We ran HSE06 on r²SCAN geometries on a Ga atom (neighbours O at 1.88, 1.95, 1.99, 2.01 and 2.04 Å; nearest metal Ga at 2.96 Å; 1.82 Å from the defect) at an O vacancy (charge +1; the missing O was bonded to 3 Ga; nearest metals Ga at 1.8 Å, Ga at 1.9 Å, Ga at 2.2 Å, Zn at 2.8 Å and Ga at 3.5 Å) in amorphous In-Ga-Zn-O (In:Ga:Zn = 1:2:1) (remark: not checked against measurements; a learned potential made the glass; this method's Ga and In couplings were 30 to 70% too small in two measured radicals; the isotropic part lacks core polarization; this form is never the stable one in HSE06) and found that its isotropic ⁶⁹Ga hyperfine interaction A$_{iso}$ is 97.0 MHz, its ⁶⁹Ga principal hyperfine coupling (smallest in magnitude) is 82.0 MHz, its intermediate-magnitude principal value of the ⁶⁹Ga hyperfine tensor is 83.0 MHz and its principal ⁶⁹Ga hyperfine coupling constant of largest magnitude is 127 MHz.
We ran HSE06-D3//r²SCAN+rVV10 on MeOH adsorbed on hydroxylated MgO(111), with 13.1 bridging OH per nm² (molecular adsorption, coverage 1.09 nm⁻²) (remark: not checked against measurements) and found that its energy of adsorption, negative when adsorption is favorable is -0.59 eV.
We ran rev-vdW-DF2 on the reaction Al(C2H5)3* → Al(C2H5)2* + C2H5* on Al-terminated γ-TiAl(110) precovered with 8.8 CH3 per nm² (1.37 nm² cell) (remark: this method missed its lab check on clean surfaces' barriers; the layer has a lower arrangement that the search missed; the surface itself rearranges; the search may have missed a lower arrangement of the layer; may include a further rebuilding of the surface; the layer is metastable; it binds differently on the clean surface) and found that its change in transition-state energy from the clean surface, with both energies relative to the gas is 1.70 eV.
When the recoil ejection of AlF from the surface of initially adsorbate-free Al(110) slab with F added at an areal density of 6.7 nm⁻² (kick along the outward normal to the group AlF as a whole with ligands that it shared with its neighbours, which has 7 Al-Al and 1 F-Al bonds to the surface and whose Al lies 3.85 Å below the highest atom, 0.90 nm² cell at 0 K) is calculated with DFT (r2SCAN), the mean length of its Al–Al bonds with the surface prior to the kick is 2.81 Å, the pre-kick F-Al surface-attachment bond length is 1.82 Å, the Al-F interatomic distance within the group, before the kick is 1.83 Å, the group Bader charge q$_{Bader}$ before recoil is -0.48 e, the Bader partial charge on the recoil aluminum atom before it is kicked is 0.44 e and the avg. Bader charge (bonded Al neighbors, pre-kick) is 0.39 e.
We ran HSE06 on r²SCAN geometries on a Ga atom (bonded to 4 O; 3.43 Å from the defect) at an O vacancy holding one H (charge +1; as H on metal; the missing O was bonded to 2 Ga and 1 Zn; nearest metals Ga at 1.7 Å, Ga at 1.7 Å, Zn at 2.6 Å, Ga at 3.5 Å and Zn at 3.5 Å) in amorphous In-Ga-Zn-O (In:Ga:Zn = 2:3:1) (remark: such values missed their lab check; a learned potential made the glass; includes a lasting rearrangement of the glass) and found that its C_Q(⁷¹Ga) is 13.6 MHz.
We ran harmonic transition-state theory on optB88-vdW//rev-vdW-DF2 on CH$_{3}$CH$_{2}$I(ads) → C$_{2}$H$_{5}$(ads) + I(ads) on Rh(111) at a CH$_{2}$CHCH$_{2}$ precoverage of 3.0 nm⁻² (surface cell area 1.01 nm²) (remark: the same calculation in rev-vdW-DF2 missed its lab check on clean surfaces' barriers) and found that its log10 of the forward rate coefficient in s⁻¹ at 200 °C is 7.4, its log10 of the forward rate coefficient in s⁻¹ at 300 °C is 8.2, its log10 of the forward rate coefficient in s⁻¹ at 400 °C is 8.8 and its log10(k$_{rev}$/s⁻¹) at 300 °C, per site at unit coverages is -3.3.
We ran r²SCAN-D4/SMD//B3LYP-D4 on the aqueous reaction Si(CH3)2(OSiH3)(C(CH3)3) + H3PO4 → Si(CH3)2(C(CH3)3)(OP(O)(OH)2) + SiH3(OH) (1 molar in pure water, molecules treated as undissociated, explicit solvent omitted) (remark: checked against only a few measurements) and found that its Gibbs free energy of reaction at 25 °C is -0.3 kJ/mol.
We ran r²SCAN ΔSCF on Be on C's site next to Mg on C's site in C (Fd-3m) (charge -2, atom: Be with 6 C at 1.61 to 1.95 Å and 1 Mg at 1.92 Å, part of the defect) (remark: such values missed their lab check, which had only other elements; one k-point can split like atoms by about 0.3 eV) and found that its Be 1s binding energy minus that of beryllium substituting for carbon in charge state -2 is 4.32 eV.
When a Ga atom (bonded to 4 O at 1.80 to 1.90 Å) (the 5th highest in coupling of 5 such) in amorphous In-Ga oxide (In:Ga = 1:2) (defect-free, quenched sample 6) is calculated with DFT (r2SCAN) (remark: such values missed their lab check; a learned potential made the glass), the C_Q(⁷¹Ga) is -20.5 MHz and the quadrupolar asymmetry is 0.63.
When Sb on Zn's site in Zn4SeS3 (P-43m) (an ordered alloy, with the pure elements as reservoirs) is calculated with hybrid DFT (HSE06) (remark: not checked against measurements), the formation energy at the VBM for charge state -1 is 6.57 eV.
We ran ωB97M-V//r²SCAN+rVV10 on TaCl$_{5}$ on the unpassivated (111) face of bixbyite-phase In$_{2}$O$_{3}$ (coverage 0.56 per nm², reacted: split into TaCl4 (on In and O) and Cl (on In), 1 Ta-Cl bond opened) (remark: not checked against measurements; other products may be lower) and found that its reaction energy for chemisorption from the gas, with reaction at the surface (negative = exothermic) is -4.18 eV.
When a Si atom (bonded to 1 H at 1.44 Å and 3 O at 1.61 to 1.64 Å; bonded to the added H; 2.6 Å into the amorphous SiO2 from the interface at the Si face (0001) of 4H-SiC) at an O vacancy with added 2 H (charge 0; 1.0 Å into the amorphous SiO2 from the interface at the Si face (0001) of 4H-SiC) in a stack of SiO$_{2}$/4H-SiC (polar faces) is calculated with r²SCAN ΔSCF on HSE06 geometries (remark: atoms' shifts narrowly missed their lab check; one small model of the interface; the frozen core made Si's shifts 12% too large in test molecules), the ΔBE (Si 2p, same atom, with defect minus without) is -0.86 eV.
We ran DFT (r2SCAN) on the La$_{\mathrm{Hf}}$–La$_{\mathrm{Hf}}$ pair in ferroelectric orthorhombic hafnium oxide (most stable geometry for each charge state) (remark: not checked against measurements) and found that its lowest principal value of the force dipole tensor at defect charge q = 0 (positive when it dilates the crystal) is 30.1 eV, its intermediate principal elastic dipole component, charge 0 (sign convention: positive = expansive) is 36.3 eV and its largest principal value of the elastic dipole tensor in charge state 0 (positive for lattice expansion) is 47.1 eV.
When CCHCHCC* → CHCC* + CHC* on Si-terminated Mo$_{5}$Si$_{3}$(110) is calculated with rev-vdW-DF2 (remark: not checked against measurements), the reaction energy with each species adsorbed separately is 0.65 eV.
When Cu on Ga's site at the threading mixed (a+c) dislocation in GaN (P63mc) (Burgers vector 1/3⟨11-23⟩, line along [0001], glide plane (1-100), lowest core structure found, one defect per 10.4 Å of line) is calculated with HSE06 on r²SCAN geometries (remark: the same calculation in r2SCAN missed its lab check in Si; may not be converged with the cell's size), the dislocation binding energy of the defect with charge -1, positive if attractive is 1.96 eV, the dislocation binding energy of the defect with charge 0, positive if attractive is 2.35 eV and the dislocation binding energy of the defect with charge -2, positive if attractive is 2.16 eV.
When the recoil ejection of Mo from the surface of initially adsorbate-free Mo(110) slab with H added at an areal density of 7.2 nm⁻² (kick along the outward normal to Mo, 10 Mo-Mo and 2 Mo-H bonds to the surface, 1.11 Å below the highest atom, 0.84 nm² cell at 0 K) is calculated with DFT (r2SCAN), the mean length of its Mo–Mo bonds with the surface prior to the kick is 2.87 Å, the mean d_Mo-H to the surface prior to the kick is 2.03 Å, the Bader partial charge on the recoil molybdenum atom before it is kicked is 0.20 e, the avg. Bader charge (bonded H neighbors, pre-kick) is -0.43 e and the avg. Bader charge (bonded Mo neighbors, pre-kick) is 0.11 e.
We ran rev-vdW-DF2 on CH$_{2}$C(O)CHCC(ads) on NiAl(100) with Al termination and found that its shortest interfacial C–Al bond, adsorbate C to surface Al is 1.98 Å, its shortest interfacial O–Al bond, adsorbate O to surface Al is 1.85 Å, its longest C–C bond in the adsorbed species is 1.45 Å, its longest C–H bond in the adsorbed species is 1.10 Å and its d(C–O) in the adsorbate is 1.33 Å.
When the [11$\bar{2}$]-oriented open step edge on the (111) face of Pt (platinum) (Fm$\bar{3}$m) (Pt atom coordinated by 6 atoms within 3.32 Å, non-reconstructed (354) vicinal with single-height steps separating terraces of width 11.1 Å) is calculated with DFT (PBEsol), the atomic shift from the bulk-truncated position perpendicular to the vicinal plane (positive toward the vacuum) is -0.22 Å, the average change from bulk in the lengths of bonds to neighboring atoms is -3.8 % and the ε$_{d}$ − E$_{F}$ (occupied states only) is -2.54 eV.
We ran PBEsol ΔSCF on HSE06 geometries on an O atom (bonded to 2 Ga at 1.85 to 1.86 Å and 1 Zn at 2.14 Å; 3.2 Å from the defect's centre; 3.5 Å into the amorphous InGaZnO4 from the interface) at an O vacancy with added S (charge 0; 0.7 Å into the amorphous InGaZnO4 from the interface) in a stack of SiO$_{2}$ on InGaZnO$_{4}$ (both amorphous) (remark: atoms' shifts narrowly missed their lab check; one small model of the interface) and found that its O 1s core-level shift with respect to the mean binding energy in the interior of a-InGaZnO$_{4}$ without the defect is 0.06 eV, its O 1s binding energy shift due to initial-state effects, relative to the line averaged over the interior of the amorphous InGaZnO$_{4}$ before the defect is introduced is -0.06 eV and its final-state contribution to the O 1s core-level shift relative to the mean line inside defect-free amorphous InGaZnO$_{4}$ is 0.12 eV.
We ran harmonic transition-state theory on r²SCAN+rVV10//rev-vdW-DF2 on Si$_{2}$H$_{6}$* → SiH$_{3}$SiH$_{2}$* + H* on NiSi(111) (Ni/Si-terminated) with 1.9 nm⁻² of preadsorbed N,N'-dimethylacetamidinate (1.54 nm² cell, Me-amd: N,N'-dimethylacetamidinate) (remark: the same calculation in rev-vdW-DF2 missed its lab check on clean surfaces' barriers; the layer rearranges into a higher form than its reference, and a lower one may exist; the search may have missed a lower arrangement of the layer; getting through the layer probably has a higher barrier) and found that its log10(k$_{rev}$/s⁻¹) at 300 °C, per site at unit coverages is 2.2 and its log₁₀ of the reaction probability per gas-surface collision at 300 °C, without blocking by the layer is -0.2.
When vacancy-assisted gold migration in TiB$_{2}$ (titanium diboride) (P6/mmm) (substitutional on the Ti site, paired with V_Ti) is calculated with RPBE on r²SCAN geometries (remark: the same calculation in r2SCAN missed its lab check; may not be converged with the cell's size; an upper bound), the activation energy for diffusion with a frozen-in vacancy concentration is 4.51 eV.
We ran r²SCAN+rVV10 on a surface Ti atom (bonded to 5 N, and to N of the adsorbate; level with the adsorbate-free surface's top heavy atom; one of 2 alike) beside the adsorbed product of the step Zr(NMe2)4 → Zr(NMe2)3* + NMe2* on clean TiN(100) (at a coverage of 0.86/nm²) (remark: the program warned about the relaxation's electronic state; the product may have lower forms) and found that its smallest bonded Ti–N distance is 2.05 Å, its longest Ti-N bond distance is 2.20 Å and its surface–adsorbate Ti–N bond length is 2.32 Å.
We ran LAK ΔSCF on r²SCAN geometries on a Ga atom (neighbours O at 1.81, 1.82 and 1.86 Å; H at 1.67 Å; nearest metal Ga at 3.12 Å; 1.67 Å from the defect) at an O vacancy holding two H (charge 0; as two H on metals; the missing O was bonded to 3 Ga; nearest metals Ga at 1.8 Å, Ga at 2.1 Å, Ga at 2.2 Å, Zn at 3.4 Å and Ga at 3.5 Å) in amorphous Ga-Zn oxide (Ga:Zn = 2:1) (remark: not checked against measurements; a learned potential made the glass) and found that its Ga 2p core-level binding energy shift relative to the Ga average in the defect-free film is 0.42 eV.
We ran DD-r²SCAN on a Mn$_{\mathrm{Zr}}$ center in monoclinic zirconia (P2$_{1}$/c) (total spin moment of 4 μB in the -1 charge state and 5 μB in the -2 charge state) (remark: such barriers missed their lab check, and real ones can be far lower) and found that its Marcus barrier for conduction-band electron capture by the -1 charge state is 0.34 eV.
When the Ga$_{\mathrm{Al}}$–C$_{\mathrm{Al}}$ pair in α-alumina (R$\bar{3}$c) (most stable geometry for each charge state) is calculated with hybrid DFT (HSE06) (remark: the supercell may bias an open shell's anisotropy; not checked against measurements), the lowest eigenvalue of the elastic dipole tensor in charge state +3, with the Fermi level at the VBM (positive for lattice expansion) is 2.1 eV, the elastic dipole tensor, middle principal component, q = +3, E$_{F}$ at VBM, positive if the defect expands the lattice is 3.6 eV and the P$_{max}$(q = +3, E$_{F}$ = E$_{VBM}$), largest eigenvalue of the elastic dipole tensor (positive = expansion) is 35.1 eV.
When the ligand transfer O* + CF4 → O-CF3* + F*, which hands F to a top Si atom (originally bonded to 4 O) on amorphous SiO$_{2}$ with 1.4 free OH per nm² (1.45 nm² surface cell) is calculated with rev-vdW-DF2//r²SCAN+rVV10 (remark: not checked against measurements; a lower path may exist; one patch of a glass that a learned potential made; the site is in a strained three-membered ring; the surface is metastable, as it has a lower form), the activation energy from the adsorbed state is 2.93 eV, the energy of the TS referenced to the separated reactants is 2.72 eV, the reverse reaction barrier is 3.67 eV and the maximum energy climb along the reaction path, from any state to a later one is 2.93 eV.
When the band of the Si-H stretch of SiH bonded to Ge and two Si (one mode per cell) at the reacting site after the step Ge2H6(g) → Ge2H5* + H* (at the two atoms of one dimer (bare Si and bare Ge)) on H/Si(001)-(2×1) (fully covered apart from the reacting sites) (cell area 2.4 nm²) is calculated with r²SCAN+rVV10 (remark: the product may have lower forms), the mean internuclear distance r of the bonds taking part in the stretch is 1.492 Å and the Cartesian IFC between the bonded atoms in the bond direction is 16.1 eV/Å².
We ran hybrid DFT (HSE06) on a Se$_{\mathrm{O}}$ center in B-tantalum pentoxide (Wyckoff position 8f, coordinated by 2 Ta at 1.92 Å on average, all Δμ = 0) (remark: not checked against measurements) and found that its formation energy at the VBM for charge state +2 is 0.22 eV.
We ran PBE0-D3(BJ)//ωB97X-D3(BJ) on the protolytic elimination of HBr from W(CH$_{3}$O)Br$_{4}$ + CH$_{3}$OH to form W(CH$_{3}$O)$_{2}$Br$_{3}$ in the gas phase (remark: the same calculation in ωB97M-V missed its lab check on activation energies; strong spin-orbit coupling is left out) and found that its doublet TS enthalpy relative to isolated reactants (T = 298 K) is -20.0 kJ/mol.
We ran HSE06 on r²SCAN geometries on an O atom (bonded to 2 In and 2 Zn; 3.38 Å from the defect) at an O vacancy with one H 3.9 Å away (charge -1; as H on metal; the missing O was bonded to 2 In and 1 Zn; the metals nearest to the vacant site are Ga at 1.1 Å, Zn at 1.8 Å, Zn at 2.0 Å, In at 3.3 Å and Zn at 3.4 Å) in amorphous In-Ga-Zn-O (In:Ga:Zn = 3:1:1) (remark: such values missed their lab check; a learned potential made the glass; it may ionize in a larger cell; metals trap two of the electrons, and in HSE06 such forms are almost never as stable as charge +1) and found that its nuclear quadrupole coupling constant C_Q of ¹⁷O is 2.73 MHz.
We ran r²SCAN+rVV10 on the reaction Si-N + CH3OH → Si-OCH3 + H-N of one molecule with one Si-N bond in amorphous SiBCN with 8 at.% H (Si$_{28}$B$_{24}$N$_{54}$C$_{8}$H$_{10}$ model) (product of attack at the Si of one SiN4 unit, on a typical 1.75 Å bond whose leaving N was shared by 3 Si at 99° and 125° to it) (remark: the glass is a bond-switching model; other bonds change too; the attacked bond doesn't fully break) and found that its distance between the attacked Si and the leaving N is 1.80 Å, its r(Si_attacked–O_molecule) is 2.26 Å, its O–H distance (O from the molecule, H the transferred atom) is 2.16 Å and its d(N_leaving–H_transferred) is 1.04 Å.
We ran HSE06 on r²SCAN+rVV10 geometries on the 180° ferroelectric domain wall parallel to (010) in the polar orthorhombic (Pca2_1) phase of Zr$_{0.75}$Hf$_{0.25}$O$_{2}$ (with the tetragonal pattern reversed and the polar layers in register, which is locally Pbca, cations ordered with one Hf in each 12-atom cell) (remark: not checked against measurements) and found that its domain wall energy is -8 mJ/m².